Task: estimate the r2SCAN+rVV10 result for pyridine adsorbed on α-cristobalite SiO2(101) with 4.9 OCH3 per nm² (coverage 0.61 per nm², intact) (remark: distant slab atoms move, so it may depend on the cell's size).
Answer: shortest nonbonded distance from H of the adsorbed species to O of the substrate surface 2.46 Å